Ba3Au2Sb4I2 (space group I4/mmm) was studied in the learned potential PET-MAD, at its own relaxed structure and not DFT's, where its volume after relaxation with a machine learning potential equals 32.90 A^3/atom, its formation energy ΔEf with structures relaxed and evaluated by a machine-learned interatomic potential equals -1.115 eV/atom and its MLIP energy above competing phases (MLIP-relaxed structures) equals 51 meV/atom.

NiRuIr₂ (space group I4/mmm, tetragonal) was studied in the learned potential PET-OMATPES, at its own relaxed structure and not DFT's, where its volume after relaxation with a machine learning potential equals 13.25 A^3/atom, its formation energy ΔEf with structures relaxed and evaluated by a machine-learned interatomic potential equals 0.025 eV/atom and its MLIP energy above competing phases (MLIP-relaxed structures) equals 57 meV/atom.

LaBiTe4 (space group P4/nmm) was studied in the learned potential PET-MAD, at its own relaxed structure and not DFT's, where its volume after relaxation with a machine learning potential equals 32.78 A^3/atom, its formation energy ΔEf with structures relaxed and evaluated by a machine-learned interatomic potential equals -0.878 eV/atom and its MLIP energy above competing phases (MLIP-relaxed structures) equals 77 meV/atom.

Within the learned potential PET-MAD, at its own relaxed structure and not DFT's, KB₂C₄ (space group Amm2, orthorhombic) is found to have a volume after relaxation with a machine learning potential of 13.27 A^3/atom, a formation energy ΔEf with structures relaxed and evaluated by a machine-learned interatomic potential of -0.066 eV/atom and a MLIP energy above competing phases (MLIP-relaxed structures) of 54 meV/atom.

Within the learned potential PET-MAD, at its own relaxed structure and not DFT's, HfTi₂Ta₂Sb (space group P4/mmm, tetragonal) is found to have a volume after relaxation with a machine learning potential of 18.71 A^3/atom, a formation energy ΔEf with structures relaxed and evaluated by a machine-learned interatomic potential of -0.158 eV/atom and a MLIP energy above competing phases (MLIP-relaxed structures) of 141 meV/atom.

Within the learned potential PET-MAD, at its own relaxed structure and not DFT's, CuSi₂P₂ (space group I4₁/amd, tetragonal) is found to have a volume after relaxation with a machine learning potential of 18.15 A^3/atom, a formation energy ΔEf with structures relaxed and evaluated by a machine-learned interatomic potential of -0.147 eV/atom and a MLIP energy above competing phases (MLIP-relaxed structures) of 77 meV/atom.

Nb₂Te (space group P4/mmm, tetragonal) was studied in the learned potential PET-MAD, at its own relaxed structure and not DFT's, where its volume after relaxation with a machine learning potential equals 21.86 A^3/atom, its formation energy ΔEf with structures relaxed and evaluated by a machine-learned interatomic potential equals -0.343 eV/atom and its MLIP energy above competing phases (MLIP-relaxed structures) equals 9 meV/atom.

Within the learned potential PET-MAD, at its own relaxed structure and not DFT's, CaTh₂Bi₄Te (space group I4/mmm, tetragonal) is found to have a volume after relaxation with a machine learning potential of 32.39 A^3/atom, a formation energy ΔEf with structures relaxed and evaluated by a machine-learned interatomic potential of -0.886 eV/atom and a MLIP energy above competing phases (MLIP-relaxed structures) of 72 meV/atom.